manganese scandium sulfide Mn₂Sc₂S₅ (#12); r²SCAN+rVV10; calculated E_g^dir 1.25 eV
Al(PF₆)₃ (#155); r²SCAN+rVV10; calculated energy gap 8.26 eV
NaCu2Mg2CrV4O16 (C2/m); r2SCAN; ρ_calc 4.09 g/cm3; formation energy ΔE_cp relative to the most competing phases 71 meV per atom; E_coh per atom 5.36 eV/atom
yttrium scandium silicide Y₃ScSi₃ (#62); r2SCAN (remark: the magnetic order is undecided); maximum on-site magnetic moment 0.27 Bohr magnetons; volume magnetization μ_0M 0.09 T; unsigned degree of spin polarisation at E_F 32 %
Co2FeSi (Fm-3m); r2SCAN; V/N 11.0 Å³/atom
Al₃BC₃ (#194); derived from diffusion Monte Carlo on cohesion (with LDA's fixed nodes) and from the RPA on formation and cohesion (on r²SCAN's orbitals); RPA underestimation of the cohesive energy 0.35 eV/atom
NaSbBrF₃ (#155); HSE06; calculated energy gap 4.70 eV
Na2MgMoO4 (Pmn21); r²SCAN+U; formation enthalpy -2.16 eV/atom